Computed values

Formula	Symmetry	System	Functional	Remark	Result
SiBr2 adsorbed on Mo(110)	-	-	detailed balance with unit sticking on optB88-vdW//rev-vdW-DF2	the same calculation in rev-vdW-DF2 missed its lab check on binding energies; some starts fell apart, so it may be short-lived	log10 of the desorption rate constant in s⁻¹ at 200 °C -16.7; log10 of the desorption rate constant in s⁻¹ at 300 °C -10.9; log10 of the desorption rate constant in s⁻¹ at 400 °C -6.9
the reaction TaCl2* → TaCl* + Cl* on Al-terminated Al3Ta(110)	-	-	optB88-vdW//rev-vdW-DF2	this method puts whole depositions too far uphill	ΔE$_{r}$ (each adsorbed species calculated separately) 0.38 eV
amorphous InGaZnO_x (In/Ga/Zn molar ratio 2/1/1)	-	O atom (bonded to 1 In, 1 Ga and 2 Zn at 1.84 to 2.33 Å), defect-free, quenched sample 2	r2SCAN with semicore states	such values missed their lab check; a learned potential made the glass; the sign means little, as η is near 1	nuclear quadrupole coupling constant C_Q of ¹⁷O 2.55 MHz
bare wurtzite ZnO(10-10)	-	surface Zn atom (bonded to 3 O, and to Cl of the adsorbate; 0.1 Å above the adsorbate-free surface's top heavy atom; one of 4 alike) beside the adsorbed product of the step HfCl3* → HfCl2* + Cl* (earlier: HfCl4 dissociates at its bond to Cl), coverage 0.75 per nm²	r2SCAN+rVV10	the product may have lower forms	d$_{min}$(Zn–O) 1.89 angstrom; largest bond length d(Zn–O) 2.09 angstrom; bond length between surface Zn and adsorbate Cl 2.37 angstrom
gas-phase DEA reaction WFCl$_{3}$ + e⁻ → WFCl$_{2}$⁻ + Cl	-	-	PBE0-D3(BJ)//ωB97X-D3(BJ)	not checked against measurements; a ground state's spin is unsure	thermochemical onset at 0 K 2.34 eV
amorphous Al$_{2}$O$_{3}$ surface bearing 7.2 OH groups per nm²	-	reaction O-H* + Mo(NtBu)2(NMe2)2 → O-Mo(NtBu)2(NMe2)* + HNMe2 (Mo(NtBu)2(NMe2)2 = bis(tert-butylimido)bis(dimethylamido)molybdenum) at a full inhibitor layer of (dimethylamino)trimethylsilane (bound by SiMe3(NMe2) + H* → SiC3H9* + C2H7N; 2.7 per nm²), less one molecule per cell,, 1.11 nm² cell	HSE06-D3(BJ)//r2SCAN+rVV10	not checked against measurements; a surface atom is drawn up, over an unknown barrier; one patch of a glass that a learned potential made; the slab has a lower form	ΔE$_{r}$ for forming the adsorbed products from the non-interacting reactants -1.06 eV; overall energy change of reaction from isolated reactants to isolated products -0.89 eV
Ni$_{2}$Ga$_{3}$ intermetallic	P-3m1	r2SCAN structure	r2SCAN meta-GGA	-	ρ₀λ product along a (constant mean free path approximation) 11.6 ×10⁻¹⁶ Ω m²; ρ₀λ product along c (constant mean free path approximation) 18.5 ×10⁻¹⁶ Ω m²; resistivity times electron mean free path (same λ for all states, from the directional mean of the conductivity) 13.3 ×10⁻¹⁶ Ω m²
silicon	-	Si self-interstitial neighboring a substitutional B dopant, charge 0, spin 1/2, about Cs symmetry, nucleus: Si with 1 B at 2.02 Å and 3 Si at 2.35 to 2.38 Å, 2.02 Å from the atom with the most spin	HSE06 hybrid DFT	this charge is never the stable one; the isotropic part lacks core polarization	weakest principal silicon-29 hyperfine coupling -19.5 MHz; intermediate-magnitude principal value of the ²⁹Si hyperfine tensor -20.1 MHz; largest-magnitude principal value of the ²⁹Si hyperfine tensor -22.5 MHz
gaseous GeCl2I2	-	name: dichlorodiiodogermane	binary-encounter-Bethe (BEB) theory on Hartree-Fock orbitals with an ωB97M-V threshold	not checked against measurements	total electron ionization cross section at 70 eV 18.3 Å²; total electron ionization cross section at 100 eV 17.1 Å²; total electron ionization cross section at 200 eV 12.7 Å²; total electron ionization cross section at 500 eV 7.08 Å²; total electron ionization cross section at 1000 eV 4.19 Å²
CuAl intermetallic	C2/m	(310) face, outer planes as cut: Cu/Al/Cu/Cu at depths of 0.0/0.3/0.6/0.8 Å, axes: 12.1 × 4.1 × 6.9 Å	rev-vdW-DF2	not checked against measurements	work function φ 4.65 eV
reaction SiFCl$_{2}$I⁺(g) → SiFClI(g) + Cl⁺(g)	-	-	ωB97M-V//ωB97X-D3(BJ)	not checked against measurements	dissociation energy (T = 0 K) 7.86 eV
gas-phase ion-pair formation e⁻ + AlCl(NEtMe) → Al(NEtMe)⁺ + Cl⁻ + e⁻	-	-	PBE0-D3(BJ)//ωB97X-D3(BJ)	not checked against measurements	thermochemical onset at 0 K 7.51 eV
amorphous SiO$_{2}$ surface bearing 4.1 OH per square nanometer	-	etch step (*O)2SiCl2 + HCl(g) → (*O)SiCl3 + *OH (HCl breaking the Si-O back bond; once the site has reacted with 1 HCl), at the Si that starts bonded to O at 1.60, O at 1.61, Cl at 2.03 and Cl at 2.04 Å, whose 1.61 Å bond breaks, 1.45 nm² cell	r2SCAN+rVV10	one patch of a glass that a learned potential made; one site of one small amorphous model; the surface is metastable, as it has a lower form; charges from the smooth valence density	total QTAIM charge of the gas-derived atoms at the transition state -0.03 e; overall Bader (AIM) charge on the atoms of gas-phase origin with the products adsorbed on the surface -0.05 e
niobium	Im-3m	H at an interstitial site, most stable site, H next to 4 Nb	r2SCAN meta-GGA	rough, from a coarse k-mesh	defect relaxation volume 3.1 Å3
V2AlC	P63/mmc	H migration by the interstitial mechanism, at the highest saddle for diffusion in three dimensions, H next to 1 C	r2SCAN meta-GGA	-	minimum H-C distance 1.16 angstrom; separation of the hydrogen atom from the closest ideal H-neighboring carbon lattice site 1.09 angstrom; H jump distance 3.88 angstrom
H-capped Si$_{0.5}$Ge$_{0.5}$(100)-(2×1) (one H per dimer atom) after uptake of 4.9 HF per nm²	-	removal of one surface atom as SiF3(g), 1.23 nm² cell	r2SCAN+rVV10	not checked against measurements; a rebuilt layer, which a real surface needn't reach; an upper bound; one random arrangement of the alloy	removal energy at the easiest site found, with any ligands taken from the surface 3.13 eV
a-InGaZnO$_{4}$ (cooling rate 3 K/ps)	-	O atom (bonded to 2 In and 1 Ga; 2.90 Å from the defect) at interstitial H (charge +1; as a hydroxyl; nearest metals Zn at 2.3 Å, In at 2.7 Å, In at 2.7 Å, In at 2.8 Å and Zn at 3.0 Å)	r2SCAN meta-GGA	such values missed their lab check; a learned potential made the glass	nuclear quadrupole coupling constant C_Q of ¹⁷O 4.62 MHz; asymmetry η$_{Q}$ of the quadrupole coupling tensor 0.87
dissociation of adsorbed NH$_{3}$ into adsorbed NH$_{2}$ and H on Ru(0001) with 1.3 preadsorbed Cp ligands per nm²	-	1.59 nm² cell	harmonic transition-state theory on rev-vdW-DF2	this method missed its lab check on clean surfaces' barriers; any barrier to entering the layer is left out	common logarithm of the reaction probability per surface collision from the gas phase at 300 °C, layer blocking not included -2.8
inverse spinel zinc orthostannate	P4$_{1}$22	Br atom occupying an O lattice site, on the 8d site with 3 Zn + 1 Sn neighbours at a mean 2.04 Å	r2SCAN with HSE06 band edges + a hydrogenic model with r2SCAN's band mass	the host's gap may be too narrow; this method missed its lab check	(0/1+) CTL above the VBM 3.24 eV; (0/1+) CTL below the CBM 0.03 eV
gaseous SCl2	-	-	PBE0-D3(BJ)	-	S-Cl bond length (central atom to ligand) 2.009 angstrom; intrinsic atomic orbital (IAO) charge of the central S atom 0.25 e; Bader charge of the central S atom 0.46 e
La,Ce-codoped t-ZrO$_{2}$ (P42/nmc) with 12.5% La and 6.25% Ce on the cation sublattice and 3.12% of O sites vacant for charge compensation	-	stress-free, one quasi-random Zr26La4Ce2O62 cell	r2SCAN meta-GGA	the same calculation in r2SCAN+rVV10 missed its lab check; the tetragonal cell is distorted, and is tetragonal only on average	average clamped static dielectric constant 39.7; smallest principal component of the clamped static dielectric tensor 28.4; intermediate principal low-frequency dielectric constant at constant strain, ionic plus electronic 33.5; largest eigenvalue of the static dielectric tensor at fixed strain 57.2
adsorption system of HfCl$_{4}$ on hydroxylated HfO$_{2}$(-111) (monoclinic phase), 2.3 terminal and 2.3 bridging OH nm^-2	-	coverage 0.76 per nm², intact	RPA@PBEsol//r2SCAN+rVV10	not checked against measurements; partly dissociated, with a bond stretched by over 18%; at best metastable, as a reacted form is lower in r2SCAN+rVV10; a bond of the surface opens	E$_{ad}$ (negative values indicate attraction to the surface) -2.97 eV
Zr2Si	I4/mcm	-	LAK	not checked against measurements	Fermi surface area (both spin channels included) 15.3 Å⁻²; average Fermi velocity 5.09 ×10⁵ m/s; N(E$_{F}$) 0.420 states/(eV atom)
a-Si$_{3}$N$_{4}$ slab terminated by NH$_{2}$ (4.3 nm⁻²) and NH (4.3 nm⁻²)	-	reaction N-H* + SiHCl3 → N-SiHCl2* + HCl, 1.16 nm² cell	optB88-vdW//r2SCAN+rVV10	not checked against measurements; its edge-sharing tetrahedra may be unusually reactive; one patch of a glass that a learned potential made; the slab has a lower form	overall energy change of reaction from isolated reactants to isolated products -0.20 eV